LDA+SOC gives Hf2Se3Te3Zr (P3m1, trigonal) (remark: doubtful: it includes the strain energy of another functional's geometry) a ΔH_f of -1.07 eV atom⁻¹.
GW (G0W0@PBE) predicts that Al3As4Ga (Pm, monoclinic) has a theoretical E_g (direct) of 1.783 eV. In experiments on Ga0.25Al0.75As (alloy, F-43m), the smallest direct gap is 2.42 eV (300 K, Schottky barrier photoresponse).
PBEsol predicts that CdHgTe2 (R3m) (-1% uniaxial strain along [1-100]) has an average volume per atom of 34.3 Å³/atom.
BLYP+U predicts that infinite-layer CaCoO2 (P4/mmm, tetragonal) (uniaxial strain ∥ [100]: +0.8%) (remark: doubtful: it includes the strain energy of another functional's geometry) has an elastic strain energy of -1.609 meV atom⁻¹.
PBE0 predicts that Cr2LaO6Y (R3, rhombohedral) (pressure: 7.5 GPa) has a net magnetization of 0.00 μB/atom.
r²SCAN gives ClCu3S3Te (R3m, rhombohedral) (remark: doubtful) an average high-frequency dielectric constant of 8.879 and a static refractive index n(0) averaged over directions of 2.980.
r²SCAN gives natroxalate (CNaO2) an effective mass of electrons of 2.59 m_e.
PBEsol predicts that As2CoCuSi2 (R3m, rhombohedral) has a D(E) averaged from about 0.2 eV below to about 0.2 eV above E_F of 0.552 states/eV per atom.
r²SCAN gives MgSSnTe (P4/mmm, tetragonal) (pressure: 4 GPa) a lattice parameter along the a axis of 4.160 Å, a unit-cell edge length c of 5.603 Å, a D_calc of 5.185 g cm⁻³, an avg. NN distance r_NN of 2.801 Å and a ⟨d_NN⟩ (Mg site, 6-fold coordination) of 2.895 Å.
PBEsol predicts that Ir4TiZr (F-43m, cubic) (pressure: 20 GPa) has a D(E) averaged from about 0.2 eV below to about 0.2 eV above E_F of 1.002 states/eV per atom.
LDA gives MoTi (Cmmm, orthorhombic) a D(E) averaged from about 0.2 eV below to about 0.2 eV above E_F of 1.213 states/eV per atom and an average v_F of 4.422 10⁵ m/s.
PBEsol predicts that AlInN2 (P3m1, trigonal) has an effective mass of electrons of 0.14 m_e.